First-principles data

We ran r²SCAN+rVV10 on one HF molecule in Si₄₄O₆₆ model of amorphous SiOₓ with x = 1.5 (site of lowest insertion energy in one supercell, nearest atom of the unperturbed glass 2.74 Å from its center, tightest contact H–O 1.75 Å, thermal motion neglected) (remark: the glass is a bond-switching model) and found that its harmonic wavenumber ν̃ of the highest-frequency guest mode in a rigid glass matrix is 3580 cm⁻¹, its ω_harm of the guest (2nd highest mode, fixed host) is 690 cm⁻¹, its rigid-host harmonic frequency ω of guest mode 3 (in descending order of frequency) is 620 cm⁻¹, its harmonic vibrational frequency of the guest's 4th highest mode with the glass atoms frozen is 180 cm⁻¹, its harmonic vibrational frequency of the guest's 5th highest mode with the glass atoms frozen is 70 cm⁻¹ and its harmonic vibrational frequency of the guest's 6th highest mode with the glass atoms frozen is 60 cm⁻¹.

When an O atom (bonded to 2 In and 2 Zn at 1.95 to 2.20 Å) in amorphous In-Ga-Zn oxide (In:Ga:Zn = 2:1:2) (defect-free, quenched sample 5) is calculated with HSE06 on r²SCAN geometries (remark: such values missed their lab check; a learned potential made the glass), the ¹⁷O quadrupole coupling C_Q (eQV_zz/h) is 2.51 MHz.

We ran r²SCAN+rVV10//rev-vdW-DF2 on HCO adsorbed on the (321) face of molybdenum already covered with 2.4 cyclopentadienyl ligands per square nanometer (1.67 nm² surface supercell) (remark: the same calculation in rev-vdW-DF2 missed its lab check on clean surfaces; the layer rearranges into a lower form than its reference; the clean surface's cell may differ in width) and found that its ΔE_ads relative to the clean surface (positive = weaker adsorption) is 0.15 eV.

We ran DFT (r2SCAN) on an O atom (bonded to 2 Ga and 2 Zn; 3.96 Å from the defect) at interstitial H (charge -1; as a hydroxyl; nearest metals Ga at 2.4 Å, Ga at 2.4 Å, Ga at 2.6 Å, Ga at 2.9 Å and Ga at 3.0 Å) in amorphous Ga-Zn mixed oxide with a molar Ga-to-Zn ratio of 2:1 (remark: not checked against measurements; a learned potential made the glass; metals trap two of the electrons; includes a lasting rearrangement of the glass; without the cell's charged background, about 0.2 eV higher per unit of positive charge; with the core hole its sign may differ) and found that its initial-state chemical shift of the O 1s binding energy from its mean in the defect-free film is 0.73 eV and its initial-state O 1s core-level binding energy shift relative to the same atom in the defect-free structure is -0.23 eV.